Relaxed structures from a DFT study of interstitial Li at the coherent twin boundary on (111) in BP (F-43m); a rotation twin

They can include metastable forms, forms that only their symmetry keeps from distorting, and reference structures, such as a clean host or a free molecule. Many lattices were held, and may come from another functional. Learned potentials proposed many of the starting structures, and made any amorphous part.

A periodic cell with the fault and a point defect at one site (168 B, 1 Li and 168 P atoms, charge +1), relaxed in r2SCAN:
337
Lattice="9.6139 -5.5506 0 0 11.1011 0 0 0 36.678" pbc="T T T"
P 4.809 -2.777 1.931
P 8.014 -2.777 1.931
P 3.207 -0.002 1.931
P 6.411 -0.002 1.931
P 1.605 2.773 1.931
P 4.81 2.773 1.931
P 8.014 2.773 1.931
P 0.003 5.549 1.93
P 3.208 5.549 1.931
P 6.412 5.549 1.931
P 1.605 8.323 1.931
P 0.002 11.099 1.931
B 6.411 -3.702 2.585
B 1.605 -0.928 2.585
B 4.809 -0.927 2.586
B 8.014 -0.927 2.585
B 0.003 1.848 2.585
B 3.208 1.848 2.585
B 6.412 1.848 2.587
B 1.605 4.624 2.585
B 4.81 4.624 2.586
B 8.014 4.623 2.585
B 0.003 7.398 2.586
B 3.207 7.399 2.586
P 4.807 -0.926 4.546
P 8.011 -0.925 4.545
P 0.002 1.848 4.546
P 3.211 1.849 4.546
P 6.412 1.848 4.548
P 1.607 4.626 4.545
P 4.811 4.625 4.546
P 8.013 4.62 4.545
P 0.002 7.396 4.546
P 3.207 7.398 4.548
P 6.408 7.4 4.545
P 1.605 10.17 4.546
B 6.409 -1.851 5.2
B 1.606 0.923 5.193
B 4.81 0.923 5.205
B 8.013 0.924 5.205
B 0.002 3.699 5.193
B 3.209 3.7 5.2
B 6.411 3.698 5.205
B 1.605 6.474 5.205
B 4.808 6.474 5.205
B 8.013 6.473 5.193
B 0.002 9.246 5.2
B 3.207 9.248 5.205
P 1.633 0.907 7.149
P 0.002 3.731 7.149
P 7.985 6.457 7.148
P 6.392 -1.841 7.159
P 4.812 0.925 7.166
P 8.01 0.925 7.166
P 3.226 3.709 7.159
P 6.411 3.695 7.166
P 1.607 6.475 7.166
P 4.806 6.475 7.166
P 0.002 9.226 7.159
P 3.207 9.245 7.166
B 7.975 -2.755 7.814
B 3.22 -0.009 7.831
B 6.41 0.002 7.829
B 1.643 2.796 7.814
B 4.813 2.772 7.829
B 8.01 2.77 7.829
B 6.399 5.541 7.831
B 0.002 5.563 7.831
B 3.207 5.553 7.829
B 1.607 8.321 7.829
B 4.805 8.322 7.829
B 0.002 11.055 7.814
Li 0.001 1.849 8.672
P 3.211 -0.004 9.815
P 6.405 0.007 9.815
P 4.82 2.774 9.815
P 8.009 2.764 9.815
P 6.407 5.546 9.815
P 0.002 5.554 9.815
P 3.213 5.558 9.815
P 1.609 8.314 9.815
P 4.798 8.325 9.815
P 7.958 -2.745 9.851
P 1.66 2.806 9.851
P 0.002 11.035 9.851
B 6.373 -1.83 10.494
B 1.612 0.919 10.479
B 4.807 0.928 10.48
B 8.01 0.919 10.48
B 0.002 3.707 10.48
B 3.245 3.721 10.494
B 6.417 3.698 10.48
B 1.607 6.47 10.479
B 4.811 6.479 10.48
B 8.006 6.47 10.48
B 0.002 9.205 10.494
B 3.201 9.249 10.48
P 8.013 -4.627 12.443
P 1.605 0.923 12.442
P 4.809 0.925 12.44
P 8.013 0.923 12.44
P 0.002 3.699 12.443
P 6.412 3.699 12.44
P 1.605 6.474 12.439
P 4.809 6.476 12.44
P 0.002 9.241 12.45
P 3.206 9.249 12.44
P 6.404 -1.847 12.45
P 3.215 3.704 12.45
B 6.409 -3.701 13.092
B 4.803 -0.923 13.096
B 8.012 -0.925 13.092
B 0.002 1.849 13.091
B 6.411 1.849 13.092
B 3.208 1.85 13.092
B 1.606 4.625 13.092
B 4.815 4.628 13.096
B 8.014 4.622 13.092
B 0.002 7.393 13.096
B 3.206 7.399 13.092
B 1.604 10.172 13.092
P 6.411 -3.701 15.056
P 1.604 -0.926 15.056
P 4.807 -0.925 15.057
P 8.014 -0.926 15.056
P 0.002 1.849 15.055
P 3.207 1.85 15.055
P 6.411 1.85 15.055
P 1.604 4.625 15.055
P 4.811 4.626 15.057
P 8.014 4.625 15.056
P 0.002 7.398 15.057
P 3.207 7.4 15.055
B 4.808 -2.776 15.707
B 8.014 -2.776 15.706
B 0.002 -0.001 15.706
B 3.206 0 15.708
B 6.411 0 15.706
B 1.604 2.775 15.706
B 4.809 2.775 15.706
B 8.014 2.774 15.706
B 0.002 5.549 15.708
B 3.207 5.55 15.707
B 6.412 5.55 15.708
B 1.604 8.325 15.706
P 4.809 -2.775 17.669
P 8.014 -2.775 17.669
P 0.002 0 17.669
P 3.206 0 17.67
P 6.411 0 17.669
P 1.604 2.775 17.669
P 4.809 2.775 17.669
P 8.013 2.775 17.669
P 0.002 5.55 17.67
P 3.207 5.55 17.669
P 6.412 5.551 17.67
P 1.604 8.326 17.669
B 8.014 -4.625 18.321
B 3.206 -1.85 18.321
B 6.411 -1.85 18.32
B 1.604 0.925 18.321
B 4.809 0.925 18.321
B 8.013 0.925 18.321
B 0.002 3.7 18.321
B 3.207 3.7 18.321
B 6.411 3.7 18.321
B 1.604 6.476 18.321
B 4.809 6.476 18.321
B 0.002 9.251 18.321
P 8.014 -4.625 20.283
P 3.206 -1.85 20.283
P 6.411 -1.85 20.283
P 1.604 0.925 20.283
P 4.809 0.925 20.283
P 8.013 0.925 20.283
P 0.002 3.7 20.283
P 3.207 3.7 20.283
P 6.411 3.7 20.283
P 1.604 6.476 20.283
P 4.809 6.476 20.283
P 0.002 9.251 20.283
B 6.411 -3.7 20.935
B 1.604 -0.925 20.935
B 4.809 -0.925 20.935
B 8.013 -0.925 20.935
B 0.002 1.85 20.935
B 3.206 1.85 20.935
B 6.411 1.85 20.935
B 1.604 4.626 20.935
B 4.809 4.626 20.935
B 8.013 4.626 20.935
B 0.002 7.401 20.935
B 3.207 7.401 20.935
P 6.411 -3.701 22.897
P 1.604 -0.926 22.897
P 4.809 -0.925 22.897
P 8.013 -0.925 22.897
P 0.002 1.85 22.897
P 3.207 1.85 22.897
P 6.411 1.85 22.897
P 1.604 4.625 22.897
P 4.809 4.625 22.897
P 8.014 4.625 22.897
P 0.002 7.4 22.897
P 3.207 7.4 22.897
B 4.809 -2.776 23.549
B 8.013 -2.776 23.549
B 0.002 0 23.549
B 3.206 0 23.549
B 6.411 -0.001 23.549
B 1.604 2.775 23.549
B 4.809 2.775 23.549
B 8.013 2.775 23.549
B 0.002 5.55 23.549
B 3.206 5.55 23.549
B 6.411 5.55 23.549
B 1.604 8.325 23.549
P 4.809 -2.776 25.51
P 8.014 -2.776 25.51
P 0.002 -0.001 25.51
P 3.207 -0.001 25.51
P 6.411 -0.001 25.51
P 1.604 2.774 25.51
P 4.809 2.774 25.51
P 8.014 2.774 25.51
P 0.002 5.55 25.51
P 3.207 5.55 25.51
P 6.411 5.55 25.51
P 1.604 8.325 25.51
B 8.013 -4.627 26.164
B 3.207 -1.851 26.164
B 6.411 -1.851 26.164
B 1.604 0.924 26.164
B 4.809 0.924 26.164
B 8.014 0.924 26.164
B 0.002 3.699 26.164
B 3.207 3.699 26.164
B 6.411 3.699 26.164
B 1.604 6.475 26.164
B 4.809 6.475 26.164
B 0.002 9.25 26.164
P 8.014 -4.627 28.149
P 3.207 -1.852 28.149
P 6.411 -1.852 28.148
P 1.604 0.924 28.148
P 4.809 0.924 28.148
P 8.014 0.924 28.149
P 0.002 3.699 28.149
P 3.207 3.699 28.149
P 6.411 3.699 28.149
P 1.604 6.474 28.149
P 4.809 6.474 28.149
P 0.002 9.25 28.149
B 4.809 -2.777 28.807
B 8.014 -2.777 28.806
B 0.002 -0.002 28.807
B 3.207 -0.001 28.807
B 6.411 -0.001 28.807
B 1.605 2.774 28.806
B 4.809 2.774 28.807
B 8.014 2.774 28.807
B 0.002 5.549 28.807
B 3.207 5.549 28.807
B 6.411 5.549 28.806
B 1.605 8.324 28.807
P 4.809 -2.777 30.765
P 8.014 -2.777 30.765
P 0.002 -0.002 30.765
P 3.207 -0.002 30.765
P 6.412 -0.002 30.765
P 1.605 2.774 30.765
P 4.809 2.774 30.765
P 8.014 2.774 30.765
P 0.002 5.549 30.765
P 3.207 5.549 30.765
P 6.411 5.549 30.765
P 1.605 8.324 30.765
B 6.412 -3.702 31.418
B 1.605 -0.927 31.418
B 4.809 -0.927 31.418
B 8.014 -0.927 31.418
B 0.002 1.849 31.418
B 3.207 1.849 31.418
B 6.412 1.849 31.418
B 1.605 4.624 31.418
B 4.809 4.624 31.418
B 8.014 4.624 31.418
B 0.002 7.399 31.418
B 3.207 7.399 31.418
P 6.412 -3.702 33.379
P 1.605 -0.927 33.379
P 4.809 -0.927 33.379
P 8.014 -0.927 33.379
P 0.002 1.848 33.379
P 3.207 1.848 33.379
P 6.412 1.848 33.379
P 1.605 4.624 33.379
P 4.809 4.624 33.379
P 8.014 4.624 33.379
P 0.003 7.399 33.379
P 3.207 7.399 33.379
B 8.014 -4.627 34.033
B 3.207 -1.852 34.033
B 6.412 -1.852 34.033
B 1.605 0.923 34.033
B 4.809 0.923 34.033
B 8.014 0.923 34.033
B 0.003 3.698 34.033
B 3.207 3.699 34.033
B 6.412 3.699 34.033
B 1.605 6.474 34.033
B 4.81 6.474 34.033
B 0.003 9.249 34.033
P 8.014 -4.627 35.994
P 3.207 -1.852 35.994
P 6.412 -1.852 35.994
P 1.605 0.923 35.994
P 4.809 0.923 35.994
P 8.014 0.923 35.994
P 0.003 3.698 35.994
P 3.207 3.698 35.994
P 6.412 3.698 35.994
P 1.605 6.474 35.994
P 4.81 6.474 35.994
P 0.003 9.249 35.994
B 4.81 -2.777 36.648
B 8.014 -2.777 36.648
B 0.003 -0.002 36.648
B 3.207 -0.002 36.648
B 6.412 -0.002 36.648
B 1.605 2.773 36.648
B 4.81 2.773 36.648
B 8.014 2.773 36.648
B 0.003 5.548 36.648
B 3.207 5.549 36.648
B 6.412 5.549 36.648
B 1.605 8.324 36.648

A periodic cell with the fault and a point defect at one site (168 B, 1 Li and 168 P atoms, charge +1), relaxed in r2SCAN:
337
Lattice="9.6139 -5.5506 0 0 11.1011 0 0 0 36.678" pbc="T T T"
Li 1.601 0.926 1.272
P 8.006 -2.772 1.94
P 6.425 -0.001 1.941
P 9.605 0.017 1.941
P 4.81 2.778 1.94
P 8 2.762 1.941
P 6.391 5.549 1.941
P 3.21 5.567 1.941
P 1.601 8.321 1.94
P 4.816 8.312 1.941
P 3.293 -0.052 1.979
P 1.601 2.88 1.979
P 9.523 5.499 1.979
B 9.599 -3.692 2.612
B 4.863 -0.958 2.623
B 8.019 -0.924 2.603
B 6.404 1.844 2.603
B 3.217 1.859 2.611
B 9.608 1.858 2.603
B 4.797 4.626 2.603
B 7.953 4.593 2.623
B 1.601 4.692 2.624
B 3.208 7.409 2.603
B 6.412 7.394 2.603
B 1.601 10.161 2.611
P 9.611 -3.699 4.573
P 4.816 -0.93 4.581
P 8.012 -0.924 4.566
P 6.408 1.849 4.567
P 3.205 1.852 4.572
P 9.611 1.852 4.566
P 1.601 4.638 4.582
P 4.804 4.627 4.566
P 8.001 4.621 4.581
P 3.205 7.403 4.566
P 6.408 7.4 4.567
P 1.602 10.175 4.572
B 3.207 -1.851 5.221
B 6.416 -1.854 5.226
B 1.602 0.926 5.219
B 4.809 0.925 5.221
B 8.011 0.926 5.22
B -0.001 3.704 5.221
B 3.204 3.704 5.221
B 6.401 3.697 5.226
B 9.611 3.7 5.221
B 1.601 6.486 5.226
B 4.806 6.477 5.22
B 8.008 6.475 5.221
P 8.011 -4.625 7.183
P 6.411 -1.851 7.185
P 3.205 -1.849 7.183
P 1.602 0.926 7.182
P 4.807 0.926 7.183
P 8.011 0.926 7.181
P 0 3.702 7.183
P 3.204 3.702 7.183
P 6.406 3.7 7.185
P 9.612 3.701 7.183
P 1.602 6.48 7.185
P 4.806 6.477 7.181
B 4.808 -2.775 7.835
B 8.013 -2.775 7.837
B -0.001 0.001 7.834
B 3.204 0.001 7.834
B 6.41 0.001 7.835
B 1.602 2.777 7.834
B 4.805 2.776 7.837
B 8.01 2.776 7.835
B 0 5.553 7.835
B 3.204 5.553 7.835
B 6.408 5.551 7.835
B 1.602 8.329 7.836
P 4.807 -2.774 9.82
P 8.012 -2.774 9.821
P 0 0.002 9.82
P 3.205 0.001 9.82
P 6.41 0.001 9.82
P 1.602 2.777 9.82
P 4.806 2.776 9.821
P 8.012 2.777 9.82
P 0 5.552 9.82
P 3.205 5.552 9.82
P 6.409 5.552 9.82
P 1.602 8.328 9.821
B 8.011 -4.624 10.477
B 3.205 -1.849 10.477
B 6.409 -1.849 10.476
B 1.602 0.927 10.476
B 4.807 0.926 10.477
B 8.011 0.927 10.476
B 0 3.702 10.477
B 3.204 3.702 10.476
B 6.409 3.701 10.476
B 1.602 6.477 10.476
B 4.807 6.477 10.476
B 0 9.253 10.476
P 8.012 -4.624 12.436
P 3.205 -1.849 12.436
P 6.41 -1.849 12.436
P 1.603 0.927 12.435
P 4.808 0.926 12.436
P 8.012 0.927 12.436
P 0.001 3.702 12.436
P 3.205 3.702 12.436
P 6.41 3.702 12.436
P 1.603 6.477 12.436
P 4.807 6.477 12.436
P 0 9.253 12.436
B 6.41 -3.699 13.087
B 1.603 -0.924 13.087
B 4.808 -0.924 13.088
B 8.012 -0.924 13.087
B 0 1.852 13.087
B 3.205 1.852 13.087
B 6.41 1.851 13.087
B 1.603 4.627 13.087
B 4.807 4.627 13.087
B 8.012 4.627 13.087
B 0.001 7.402 13.087
B 3.205 7.402 13.087
P 6.41 -3.699 15.049
P 1.603 -0.924 15.049
P 4.808 -0.924 15.049
P 8.013 -0.924 15.049
P 0.001 1.851 15.049
P 3.206 1.851 15.049
P 6.41 1.851 15.049
P 1.603 4.626 15.049
P 4.808 4.626 15.049
P 8.013 4.626 15.049
P 0.001 7.402 15.049
P 3.206 7.402 15.049
B 4.808 -2.775 15.701
B 8.013 -2.774 15.701
B 0.001 0.001 15.701
B 3.206 0.001 15.701
B 6.41 0.001 15.701
B 1.603 2.776 15.701
B 4.808 2.776 15.701
B 8.013 2.776 15.701
B 0.001 5.551 15.701
B 3.206 5.551 15.701
B 6.41 5.551 15.701
B 1.603 8.327 15.701
P 4.808 -2.775 17.663
P 8.013 -2.775 17.662
P 0.002 0 17.663
P 3.206 0 17.663
P 6.411 0 17.662
P 1.604 2.775 17.663
P 4.808 2.776 17.662
P 8.013 2.775 17.663
P 0.001 5.551 17.662
P 3.206 5.551 17.662
P 6.41 5.551 17.662
P 1.604 8.326 17.662
B 8.013 -4.626 18.315
B 3.206 -1.85 18.315
B 6.41 -1.85 18.315
B 1.603 0.925 18.315
B 4.808 0.925 18.315
B 8.013 0.925 18.315
B 0.001 3.7 18.315
B 3.206 3.7 18.315
B 6.41 3.701 18.315
B 1.603 6.476 18.315
B 4.808 6.476 18.315
B 0.001 9.251 18.315
P 8.013 -4.626 20.276
P 3.206 -1.85 20.276
P 6.41 -1.85 20.276
P 1.603 0.925 20.277
P 4.808 0.925 20.276
P 8.013 0.925 20.276
P 0.001 3.7 20.276
P 3.206 3.7 20.276
P 6.41 3.7 20.276
P 1.603 6.475 20.276
P 4.808 6.476 20.276
P 0.001 9.251 20.276
B 6.41 -3.701 20.929
B 1.603 -0.926 20.929
B 4.808 -0.925 20.929
B 8.012 -0.926 20.928
B 0.001 1.85 20.929
B 3.206 1.85 20.929
B 6.41 1.85 20.929
B 1.603 4.625 20.929
B 4.808 4.625 20.929
B 8.013 4.625 20.929
B 0.001 7.4 20.929
B 3.206 7.4 20.929
P 6.41 -3.701 22.89
P 1.603 -0.926 22.89
P 4.808 -0.926 22.89
P 8.013 -0.926 22.89
P 0.001 1.85 22.89
P 3.206 1.85 22.89
P 6.41 1.85 22.89
P 1.603 4.625 22.89
P 4.808 4.625 22.89
P 8.013 4.625 22.89
P 0.001 7.4 22.89
P 3.206 7.4 22.89
B 4.808 -2.776 23.543
B 8.012 -2.776 23.543
B 0.001 -0.001 23.543
B 3.205 -0.001 23.543
B 6.41 -0.001 23.543
B 1.603 2.774 23.543
B 4.808 2.775 23.543
B 8.012 2.774 23.543
B 0.001 5.55 23.542
B 3.206 5.55 23.542
B 6.41 5.55 23.542
B 1.603 8.325 23.543
P 4.808 -2.776 25.502
P 8.012 -2.776 25.503
P 0.001 -0.001 25.503
P 3.205 -0.001 25.503
P 6.41 -0.001 25.502
P 1.603 2.775 25.502
P 4.808 2.774 25.503
P 8.012 2.774 25.502
P 0.001 5.549 25.502
P 3.205 5.549 25.502
P 6.41 5.55 25.502
P 1.603 8.325 25.503
B 8.012 -4.627 26.157
B 3.205 -1.852 26.157
B 6.409 -1.851 26.157
B 1.603 0.924 26.157
B 4.807 0.924 26.157
B 8.012 0.924 26.157
B 0 3.699 26.157
B 3.205 3.699 26.157
B 6.41 3.7 26.157
B 1.603 6.474 26.157
B 4.807 6.474 26.157
B 0 9.25 26.157
P 6.408 -1.851 28.141
P 1.602 0.923 28.141
P 4.807 0.924 28.141
P 8.011 0.924 28.142
P -0.001 3.699 28.141
P 3.205 3.699 28.141
P 6.41 3.7 28.141
P 1.602 6.473 28.141
P 4.807 6.474 28.142
P 8.011 6.474 28.141
P 0 9.249 28.141
P 3.205 9.249 28.141
B 8.01 -2.776 28.798
B 3.205 -0.002 28.799
B 6.409 -0.001 28.801
B 1.602 2.774 28.799
B 4.808 2.775 28.798
B 8.011 2.774 28.801
B 0 5.549 28.801
B 3.205 5.549 28.801
B 6.409 5.549 28.801
B 1.602 8.323 28.798
B 4.807 8.324 28.801
B -0.001 11.1 28.799
P 8.008 -2.775 30.754
P 3.205 -0.002 30.756
P 6.409 -0.001 30.759
P 9.613 -0.001 30.759
P 1.601 2.776 30.755
P 4.809 2.776 30.755
P 8.011 2.774 30.759
P 3.205 5.549 30.759
P 6.408 5.55 30.759
P 9.611 5.548 30.756
P 1.601 8.321 30.755
P 4.806 8.324 30.759
B 9.609 -3.7 31.403
B 4.807 -0.927 31.413
B 8.011 -0.926 31.413
B 6.409 1.849 31.413
B 3.207 1.851 31.403
B 1.602 4.625 31.413
B 4.807 4.625 31.413
B 8.01 4.624 31.413
B -0.001 7.399 31.413
B 3.204 7.399 31.413
B 6.408 7.4 31.413
B 1.601 10.171 31.403
P 9.601 -3.694 33.358
P 4.807 -0.927 33.375
P 8.009 -0.925 33.375
P 9.613 1.848 33.375
P 3.215 1.856 33.358
P 6.409 1.85 33.375
P 1.601 4.627 33.374
P 4.807 4.625 33.375
P 8.009 4.624 33.375
P 3.204 7.399 33.375
P 6.407 7.401 33.375
P 1.601 10.162 33.359
B 6.409 -1.851 34.033
B 9.613 -1.848 34.029
B 1.601 0.925 33.959
B 4.808 0.924 34.029
B 8.01 0.925 34.033
B 3.204 3.702 34.029
B 6.408 3.699 34.033
B 9.611 3.698 34.029
B 1.601 6.476 34.033
B 4.806 6.475 34.033
B 8.009 6.474 34.029
B 3.205 9.249 34.029
P 1.601 0.925 35.88
P 6.409 -1.851 35.995
P 9.606 -1.844 35.992
P 4.814 0.927 35.992
P 8.01 0.925 35.995
P 3.209 3.706 35.992
P 6.407 3.699 35.995
P 9.611 3.692 35.992
P 1.601 6.477 35.995
P 4.806 6.475 35.995
P 8.002 6.478 35.992
P 3.206 9.243 35.992
B 3.219 -0.009 36.64
B 1.601 2.794 36.641
B 9.597 5.542 36.641
B 4.81 -2.777 36.655
B 8.011 -2.775 36.655
B 6.411 -0.003 36.655
B 4.805 2.775 36.654
B 8.006 2.774 36.655
B 6.405 5.547 36.655
B 0 5.555 36.655
B 3.203 5.555 36.655
B 1.601 8.327 36.655

A periodic cell with the fault and a point defect at one site (168 B, 1 Li and 168 P atoms, charge +1), relaxed in r2SCAN:
337
Lattice="9.6139 -5.5506 0 0 11.1011 0 0 0 36.678" pbc="T T T"
Li 3.203 1.851 0.64
P 8.004 -2.773 1.944
P 6.411 -0.001 1.944
P 9.608 0.005 1.943
P 8.017 2.777 1.944
P 9.61 5.549 1.944
P 3.204 5.555 1.944
P 6.413 5.555 1.944
P 1.6 8.319 1.944
P 4.809 8.32 1.943
P 3.204 -0.044 1.975
P 1.562 2.799 1.975
P 4.845 2.798 1.975
B 6.409 -3.7 2.602
B 9.596 -3.706 2.608
B 4.82 -0.936 2.608
B 8.012 -0.925 2.602
B 6.425 1.844 2.608
B 1.598 4.644 2.608
B 4.809 4.644 2.608
B 8.01 4.625 2.602
B 0 7.401 2.602
B 3.204 7.403 2.602
B 1.588 10.165 2.608
B 3.204 1.851 2.653
P 6.409 -3.701 4.565
P 9.609 -3.701 4.571
P 4.81 -0.929 4.571
P 8.011 -0.925 4.565
P 3.204 1.85 4.593
P 6.413 1.849 4.571
P 1.6 4.629 4.571
P 4.808 4.629 4.571
P 8.011 4.625 4.565
P -0.001 7.4 4.566
P 3.204 7.401 4.565
P 1.599 10.172 4.571
B 6.412 -1.852 5.22
B 9.612 -1.85 5.219
B 1.596 0.922 5.222
B 4.812 0.922 5.223
B 8.014 0.923 5.22
B 3.204 3.706 5.222
B 6.41 3.701 5.219
B 9.611 3.698 5.22
B 1.602 6.478 5.22
B 4.807 6.478 5.22
B 8.009 6.474 5.22
B 3.204 9.249 5.219
P 6.41 -1.852 7.181
P 1.6 0.924 7.184
P 4.808 0.924 7.184
P 8.012 0.924 7.181
P -0.001 3.7 7.181
P 3.204 3.702 7.184
P 6.409 3.7 7.181
P 9.613 3.699 7.181
P 1.602 6.476 7.181
P 4.807 6.476 7.181
P 8.011 6.474 7.181
P 3.204 9.25 7.181
B 4.807 -2.776 7.834
B 8.012 -2.777 7.834
B 3.204 -0.001 7.833
B 6.411 -0.002 7.834
B 1.602 2.775 7.833
B 4.807 2.775 7.834
B 8.011 2.774 7.834
B 0 5.55 7.834
B 6.409 5.55 7.834
B 9.612 5.549 7.834
B 3.204 5.552 7.834
B 1.602 8.325 7.834
P 4.807 -2.776 9.819
P 8.012 -2.776 9.819
P 0 -0.001 9.819
P 3.205 -0.001 9.819
P 6.41 -0.001 9.819
P 1.602 2.775 9.819
P 4.807 2.775 9.819
P 8.012 2.775 9.819
P 0 5.55 9.819
P 3.205 5.551 9.819
P 6.409 5.55 9.819
P 1.602 8.325 9.819
B 8.011 -4.626 10.475
B 3.205 -1.851 10.475
B 6.409 -1.851 10.475
B 1.602 0.924 10.475
B 4.807 0.924 10.475
B 8.012 0.925 10.475
B 0 3.7 10.475
B 3.205 3.7 10.475
B 6.409 3.7 10.475
B 1.602 6.475 10.475
B 4.807 6.475 10.475
B 0 9.25 10.475
P 8.012 -4.625 12.435
P 3.205 -1.85 12.435
P 6.409 -1.85 12.435
P 1.602 0.925 12.435
P 4.807 0.925 12.434
P 8.012 0.925 12.435
P 0 3.701 12.435
P 3.205 3.7 12.434
P 6.409 3.7 12.435
P 1.602 6.476 12.435
P 4.807 6.476 12.435
P 0 9.251 12.435
B 6.409 -3.7 13.086
B 1.602 -0.925 13.086
B 4.807 -0.925 13.086
B 8.012 -0.925 13.086
B 0 1.85 13.086
B 3.205 1.85 13.086
B 6.409 1.85 13.086
B 1.602 4.625 13.086
B 4.807 4.625 13.086
B 8.012 4.626 13.086
B 0 7.401 13.086
B 3.205 7.401 13.086
P 6.409 -3.7 15.048
P 1.602 -0.925 15.048
P 4.807 -0.925 15.048
P 8.012 -0.924 15.048
P 0 1.851 15.048
P 3.205 1.851 15.048
P 6.409 1.851 15.048
P 1.602 4.626 15.048
P 4.807 4.626 15.048
P 8.012 4.626 15.048
P 0 7.401 15.048
P 3.205 7.401 15.048
B 4.807 -2.775 15.7
B 8.011 -2.775 15.7
B 0 0.001 15.7
B 3.205 0 15.7
B 6.409 0 15.7
B 1.602 2.776 15.7
B 4.807 2.776 15.7
B 8.011 2.776 15.7
B 0 5.551 15.7
B 3.205 5.551 15.7
B 6.409 5.551 15.7
B 1.602 8.326 15.7
P 4.807 -2.775 17.662
P 8.011 -2.775 17.662
P 0 0.001 17.662
P 3.204 0.001 17.662
P 6.409 0.001 17.662
P 1.602 2.776 17.662
P 4.807 2.776 17.662
P 8.011 2.776 17.662
P 0 5.551 17.662
P 3.205 5.551 17.662
P 6.409 5.551 17.662
P 1.602 8.327 17.662
B 8.011 -4.625 18.314
B 3.204 -1.85 18.314
B 6.409 -1.85 18.314
B 1.602 0.926 18.314
B 4.807 0.926 18.314
B 8.011 0.926 18.314
B 0 3.701 18.314
B 3.204 3.701 18.314
B 6.409 3.701 18.314
B 1.602 6.476 18.314
B 4.807 6.476 18.314
B 0 9.252 18.314
P 8.012 -4.625 20.276
P 3.205 -1.85 20.276
P 6.409 -1.85 20.276
P 1.602 0.926 20.276
P 4.807 0.926 20.276
P 8.012 0.926 20.276
P 0 3.701 20.276
P 3.205 3.701 20.276
P 6.409 3.701 20.276
P 1.602 6.476 20.276
P 4.807 6.476 20.276
P 0 9.252 20.276
B 6.409 -3.7 20.928
B 1.602 -0.925 20.929
B 4.807 -0.925 20.928
B 8.012 -0.925 20.929
B 0 1.851 20.928
B 3.205 1.851 20.928
B 6.409 1.851 20.929
B 1.602 4.626 20.928
B 4.807 4.626 20.928
B 8.011 4.626 20.928
B 0 7.401 20.929
B 3.205 7.401 20.928
P 6.41 -3.7 22.89
P 1.603 -0.925 22.89
P 4.808 -0.925 22.89
P 8.012 -0.925 22.89
P 0.001 1.85 22.89
P 3.205 1.85 22.89
P 6.41 1.85 22.89
P 1.603 4.626 22.89
P 4.808 4.625 22.89
P 8.012 4.626 22.89
P 0.001 7.401 22.89
P 3.205 7.401 22.89
B 4.808 -2.775 23.543
B 8.012 -2.775 23.543
B 0 0 23.543
B 3.205 0 23.543
B 6.41 0 23.543
B 1.603 2.775 23.543
B 4.807 2.775 23.543
B 8.012 2.775 23.543
B 0.001 5.551 23.543
B 3.205 5.551 23.542
B 6.41 5.551 23.543
B 1.603 8.326 23.543
P 4.808 -2.775 25.503
P 8.012 -2.776 25.503
P 0.001 0 25.503
P 3.205 0 25.503
P 6.41 0 25.503
P 1.603 2.775 25.503
P 4.808 2.775 25.503
P 8.012 2.775 25.503
P 0.001 5.55 25.503
P 3.206 5.55 25.502
P 6.41 5.55 25.503
P 1.603 8.325 25.503
B 8.012 -4.626 26.157
B 3.205 -1.85 26.158
B 6.41 -1.85 26.157
B 1.603 0.925 26.157
B 4.807 0.925 26.158
B 8.012 0.925 26.157
B 0.001 3.7 26.158
B 3.205 3.7 26.157
B 6.41 3.7 26.158
B 1.603 6.475 26.157
B 4.808 6.476 26.157
B 0.001 9.251 26.157
P 8.012 -4.626 28.142
P 3.205 -1.851 28.142
P 6.409 -1.851 28.142
P 1.603 0.925 28.142
P 4.807 0.925 28.142
P 8.012 0.925 28.142
P 0 3.7 28.142
P 3.205 3.7 28.142
P 6.41 3.7 28.142
P 1.602 6.475 28.142
P 4.807 6.476 28.142
P 0 9.251 28.142
B 4.807 -2.776 28.801
B 8.012 -2.775 28.801
B 0.001 0 28.801
B 3.205 0 28.801
B 6.41 0 28.801
B 1.603 2.775 28.801
B 4.807 2.775 28.801
B 8.012 2.775 28.801
B 0 5.55 28.801
B 3.205 5.55 28.8
B 6.41 5.551 28.801
B 1.603 8.325 28.801
P 8.01 -2.775 30.758
P 0 0 30.758
P 3.204 -0.001 30.759
P 6.409 0 30.758
P 9.612 0.001 30.758
P 1.601 2.776 30.758
P 4.807 2.776 30.758
P 8.012 2.776 30.758
P 3.204 5.551 30.758
P 6.41 5.551 30.758
P 1.602 8.325 30.758
P 4.807 8.325 30.758
B 6.409 -3.7 31.414
B 9.612 -3.7 31.411
B 4.807 -0.926 31.411
B 8.011 -0.925 31.413
B 3.205 1.85 31.412
B 6.41 1.851 31.411
B 1.601 4.626 31.411
B 4.808 4.626 31.411
B 8.012 4.626 31.413
B 0 7.401 31.414
B 3.204 7.4 31.413
B 1.602 10.175 31.411
P 6.408 -3.7 33.375
P 9.608 -3.698 33.371
P 4.807 -0.93 33.371
P 8.008 -0.923 33.374
P 3.204 1.851 33.372
P 6.414 1.852 33.371
P 9.613 1.851 33.375
P 1.597 4.63 33.371
P 4.81 4.63 33.371
P 8.013 4.627 33.373
P 3.204 7.399 33.373
P 1.6 10.171 33.371
B 6.409 -1.851 34.033
B 9.611 -1.848 34.027
B 1.598 0.924 34.015
B 4.809 0.924 34.015
B 8.012 0.925 34.033
B 3.204 3.705 34.015
B 6.411 3.702 34.027
B 9.612 3.7 34.033
B 1.601 6.478 34.033
B 4.807 6.478 34.033
B 8.009 6.476 34.033
B 3.204 9.249 34.027
P 8.006 -4.623 35.995
P 6.409 -1.854 35.995
P 9.591 -1.836 35.988
P 1.563 0.904 35.967
P 4.844 0.904 35.967
P 8.015 0.927 35.995
P 3.203 3.745 35.967
P 6.43 3.714 35.988
P 9.612 3.696 35.995
P 1.598 6.48 35.996
P 4.81 6.48 35.995
P 3.204 9.226 35.988
B 3.203 -0.048 36.639
B 1.559 2.801 36.639
B 4.848 2.801 36.639
B 4.811 -2.777 36.658
B 8.007 -2.777 36.658
B 6.424 -0.008 36.66
B 8.015 2.773 36.658
B 9.597 5.542 36.66
B -0.001 5.556 36.658
B 3.204 5.57 36.66
B 6.408 5.556 36.658
B 1.597 8.325 36.658
